B<sub>5</sub>Na<sub>3</sub>O<sub>10</sub>Sr (P-1, triclinic) | r²SCAN | gap slope with pressure 78.6 meV/GPa | calculated gap slope with log volume -4.10 eV | calculated least direct gap slope with log volume -4.47 eV | hydrostatic bulk modulus 52.2 GPa
bixbyite-type thulium(III) sulfide | r²SCAN (remark: 4f levels left out) | gap slope with pressure -35.9 meV/GPa | calculated gap slope with log volume 2.64 eV | calculated least direct gap slope with log volume 2.64 eV | hydrostatic bulk modulus 73.5 GPa
CrGeIrO6 (P42nm) | r2SCAN+U | gap slope with pressure -12.3 meV/GPa | calculated gap slope with log volume 3.05 eV | calculated least direct gap slope with log volume 2.87 eV | log moment slope with log volume 0.69 | hydrostatic bulk modulus 248 GPa
Cd<sub>3</sub>HgSe<sub>4</sub> (P-43m, cubic) | r2SCAN+rVV10 | gap slope with pressure 36.0 meV/GPa | calculated gap slope with log volume -1.94 eV | calculated least direct gap slope with log volume -1.94 eV | hydrostatic bulk modulus 53.8 GPa
CsP<sub>2</sub>ScSe<sub>7</sub> (C2, monoclinic) | r2SCAN+rVV10 | gap slope with pressure -41.7 meV/GPa | calculated gap slope with log volume 0.71 eV | calculated least direct gap slope with log volume 0.71 eV | hydrostatic bulk modulus 17.0 GPa
ClLaSe (Pnma, orthorhombic) | r2SCAN+rVV10 | gap slope with pressure -26.3 meV/GPa | calculated gap slope with log volume 1.87 eV | calculated least direct gap slope with log volume 1.87 eV | hydrostatic bulk modulus 71.0 GPa
Bi<sub>2</sub>IO<sub>4</sub>Tb (P4/mmm, tetragonal) | r²SCAN (remark: 4f levels left out) | gap slope with pressure 103 meV/GPa | calculated gap slope with log volume -6.82 eV | calculated least direct gap slope with log volume -7.55 eV | hydrostatic bulk modulus 66.0 GPa
CoMgO<sub>6</sub>Y<sub>2</sub> (P2<sub>1</sub>/c, monoclinic) | r2SCAN+U | gap slope with pressure -10.6 meV/GPa | calculated gap slope with log volume 1.90 eV | calculated least direct gap slope with log volume 1.90 eV | log moment slope with log volume 1.49 | hydrostatic bulk modulus 180 GPa